Formula & Symmetry & Case & Functional & Remark & Result \\
\hline
lanthanum indate & No. 194 & (0001) in-plane biaxial strain of -1.2% & M06 & - & theoretical bandgap 3.99 eV \\
Sr2PtCuAs2 & P-6m2 & - & r2SCAN meta-GGA & - & 300 K lattice-scattering resistivity along c 1972 μΩ·cm; electron-phonon coupling strength λ 0.500 \\
Sn$_{3}$Ge$_{3}$S$_{2}$Te$_{4}$ & No. 8 & - & DFT (PBEsol) & doubtful: the gap is so narrow that the bands may be inverted & m$_{h}$* (harmonic average over directions) 0.133 m_e \\
Sr$_{3}$Ti$_{2}$SnO$_{9}$ & No. 164 & - & r2SCAN+rVV10 & - & atomic volume 12.3 Å^3/atom \\